Computed values

Sn5SiN8 [R-3m] by PET-OMat-S (machine-learned potential) -> volume 13 Å³ per atom
Ta3B2 [P4/mbm], (110) plane strained biaxially by -1.5% by SG4 -> volume 12 Å³ per atom
FeWP2 [P63/mmc] by PBEsol -> volume 13 Å³ per atom
CaAt2 [P-3m1] by rev-vdW-DF2 -> volume 43 Å³ per atom
GeSc2S2Te2 [Pmm2] by PET-OMat-S (machine-learned potential) -> volume 26 Å³ per atom
RbKCu4Cl4I2 [Pm], (100) plane strained biaxially by +1.5% by r2SCAN -> volume 27 Å³ per atom
BiTe2Cl4 [P-1] by HSE06+D3 -> volume 34 Å³ per atom
Se2S [P1] by r²SCAN+D3(BJ) -> volume 29 Å³ per atom